Computed values

At the PET-MAD-S 1.6 (machine-learned potential) level, ScCu2 (space group I4/mmm) (biaxial ε_∥ = -0.8%, (001) plane) shows a lowest optical phonon at the zone centre (negative if imaginary) of 163.1 cm⁻¹.